DFT results

Formula; System; Theory; Remark; Result
amorphous indium gallium zinc oxide with an atomic ratio of In:Ga:Zn = 5:1:6; "O atom (bonded to 1 In, 1 Ga and 2 Zn; 3.44 Å from the defect) at interstitial H (charge +1; as a hydroxyl; nearest metals In at 2.6 Å, Zn at 2.7 Å, In at 2.8 Å, In at 2.8 Å and Ga at 2.9 Å)"; LAK on r²SCAN geometries; "such values missed their lab check; a learned potential made the glass"; ¹⁷O quadrupole coupling constant (C_Q) -1.63 MHz
elementary step Hf(NH₃)Cl* → Hf(NH₂)Cl* + H* at the Hf/N-terminated (100) surface of HfN; -; rev-vdW-DF2; "this method missed its lab check; the barrier may be too low, as DFT didn't follow the whole path"; Ea from the adsorbed reactant 0.29 eV
Cl at the bcc W Σ5 (210)[001] symmetric tilt GB; substituted for the most compressed W atom, one solute atom per 0.90 nm² of grain boundary; r2SCAN meta-GGA; this method missed its lab check; segregation energy relative to a substitutional site in bulk W (negative = favorable segregation) -1.47 eV
freestanding (111)-oriented ZrO₂ thin film 5 cation layers thick, cut from the ferroelectric orthorhombic Pca2_1 phase; polar axis: c, adsorbed HCl: 1 per face, cell area: 46 Å²; r²SCAN+rVV10; "not checked against measurements; includes the effect of the field from its faces' net charge; it may have no barrier to the lower form; only metastable"; "excess stress per surface in the direction of the 7.17 Å cell edge (positive values tensile) 0.72 N/m; magnitude of the excess shear stress per face along the 7.17 Å cell edge 0.05 N/m"
amorphous indium gallium zinc oxide with an atomic ratio of In:Ga:Zn = 2:3:1; "In atom (with a share of the trapped electrons; neighbours O at 2.13, 2.23, 2.24, 2.31 and 2.60 Å; nearest metal Ga at 2.76 Å; 2.87 Å from the defect) at an O vacancy holding one H (charge -1; as H on metal; the missing O was bonded to 2 In, 1 Ga and 1 Zn; nearest metals In at 2.1 Å, Zn at 2.1 Å, Ga at 2.3 Å, In at 2.9 Å and Ga at 3.4 Å)"; LAK ΔSCF on r²SCAN geometries; "not checked against measurements; a learned potential made the glass; it may ionize in a larger cell; metals trap two of the electrons, and in HSE06 such forms are almost never as stable as charge +1; without the cell's charged background, about 0.2 eV higher per unit of positive charge"; ΔEB(In 3d) with respect to the pristine-film In average -0.46 eV
aqueous conversion of [Hf(C6H5O7)(H2O)5]⁺ (square antiprismatic, singlet, ligand bound by 1 alcohol O and 2 carboxyl O, protonated at carboxyl O) to [Hf(C6H5O7)(H2O)4]⁺ (capped trigonal prismatic, singlet, ligand bound by 1 alcohol O and 2 carboxyl O, protonated at carboxyl O); "balanced by liquid water; ligand, in any protonation state: citrate"; r²SCAN-D4/SMD//B3LYP-D4 with no outer waters; not checked against measurements; standard free energy change ΔG° at 25 °C 5.0 kJ/mol
gaseous Hf(iPr)(NMe2)2; name: bis(dimethylamido)(isopropyl)hafnium; ωB97M-V//ωB97X-D3(BJ); not checked against measurements; adiabatic electron affinity (AEA) 0.20 eV
4H-silicon carbide; carbon–silicon divacancy, lowest formation energy configuration for each q; HSE06 hybrid DFT; "the spin is unsure; its two charges lie on unlike sites or axes; not checked against measurements"; "(+1/0) charge transition level above the VBM 1.11 eV; ∂(ε(+1/0) − E_VBM)/∂P -12 meV/GPa; shift per unit pressure of the (+1/0) trap depth measured from the conduction band edge, EC − ET 14 meV/GPa"
Ge dangling bond bonded to two O atoms and one Ge atom near the interface between GeO₂ and Ge(001) in model 2; 1.1 Å into the amorphous GeO2 from interface 1, total charge 0, reaction: Ge• + HCl → Ge-Cl + H; r²SCAN+rVV10; "one path at one site in one model; the released atom ends up bonded, not free; may include a change elsewhere in the stack; the start is hardly a minimum; not checked against measurements"; IS energy referenced to the separated reactants, neutral dangling bond and gas-phase HCl 0.11 eV
amorphous In-Zn oxide (In:Zn = 2:1); "In atom (neighbours O at 2.04, 2.12, 2.14 and 2.36 Å; H at 1.81 Å; nearest metal In at 3.09 Å; 1.81 Å from the defect) at an O vacancy holding one H (charge +1; as H on metal; the missing O was bonded to 3 In; nearest metals In at 2.0 Å, In at 2.3 Å, In at 2.4 Å, In at 3.1 Å and In at 3.2 Å)"; r2SCAN meta-GGA; "not checked against measurements; a learned potential made the glass; the structure isn't a minimum in HSE06; without the cell's charged background, about 0.2 eV higher per unit of positive charge; with the core hole its sign may differ"; "initial-state indium 1s core-electron binding energy minus its mean value in the film without defects 0.62 eV; change in the atom's initial-state In 1s binding energy on introducing the defect 0.51 eV"
2H-MoTe₂:As (P63/mmc, [As] = 2.6×10²⁰ cm⁻³, 1% of Te sites); non-SOC calculation, bulk layered phase, ordered array of charge-neutral dopants, undoped lattice constants from r2SCAN+rVV10; TASK on r²SCAN+rVV10 geometries; not checked against measurements; "distance of the Fermi level below the top of the valence band when as many holes are added to the undoped host's rigid bands 0.090 eV; rigid-band density of states at the Fermi level of the undoped host at the same hole concentration 5.7e+21 per eV per cm³"
bare (101) surface of anatase TiO₂; "reaction AlMe2* → AlMe* + Me* (further dissociation; following AlMe3 → AlMe2* + Me*; the grafted Al is bonded to two O of the surface), 1.16 nm² simulation cell"; RPBE//r²SCAN+rVV10; not checked against measurements; "reaction energy 0.69 eV; ΔE_rxn, product at the best site found 0.43 eV"
aluminum on the silicon site near the interface of Si₃N₄ on polar-face Al₀.₂₅Ga₀.₇₅N; Al₀.₂₅Ga₀.₇₅N(0001) metal face/a-Si₃N₄ interface 1, 1.7 Å into the Si₃N₄, at a site bonded to 4 N; HSE06 hybrid DFT; "one site in one model; this method missed its lab check"; isotropic N-14 hyperfine coupling constant of the atom with the largest spin density, charge state 0 20.4 MHz
(101)-oriented alpha-cristobalite SiO₂ with 4.9 Q3 Si-OH surface sites per nm²; "band of the wag of CH2 bonded to two C (mixed with the C-C stretch of CH2 bonded to two C; C-C stretch of CH bonded to two C and Ir; the lower in wavenumber of 2 such; one mode per cell) at the reacting site after the step O-H* + Ir(MeCp)(chd) → O-Ir(chd)* + MeCpH (chd = 1,3-cyclohexadiene), slab model with a cell area of 1.6 nm²"; r²SCAN+rVV10; the product may have lower forms; assigned motion's contribution to the vibrational band 37 %
amorphous Ga-Zn oxide (Ga:Zn = 5:1); "H on metal at an O vacancy holding one H (charge -1; with two electrons trapped on metals)"; r2SCAN meta-GGA; "such values missed their lab check, which had only other elements; a learned potential made the glass; some sites include a lasting rearrangement of the glass"; ²H quadrupole coupling constant magnitude C_Q averaged over the 8 sites where the ²H bonds to 1 Ga and 1 Zn 0.065 MHz
initially bare diamond(100), with symmetric dimers (2×1), after adsorbing 7.9 HF per nm²; removal of one surface atom as CF2(g), in-plane supercell area: 1.01 nm2; r²SCAN+rVV10; "not checked against measurements; an upper bound; r2SCAN+rVV10's magnetism here may be an artefact"; lowest removal energy found among the sites, with any ligands supplied by the surface 8.45 eV